First-principles data

Formula, Space group, System, Functional, Result
delafossite CuAlO2, R-3m, -, DFT (LDA), m_e* 0.70 m0
FeMnO6Sr2, Fm-3m, -, optB88-vdW, magnetic moment 0.66 μ_B/atom
Ta2NbC3, P-62m, -, DFT-PBEsol, enthalpy of formation -0.16 eV/atom
CGe3, P3m1, (0001) in-plane biaxial strain of -1.6%, GFN1-xTB (tight binding), atomic volume 18.1 Å³ per atom